Calculated properties

Compound, Space group, Theory, Remark, Reciprocal of the direction-averaged inverse hole effective mass [m_0]
cubic BaCaSn2O6, "Fm-3m, No. 225", DFT-PBE, doubtful, 1.036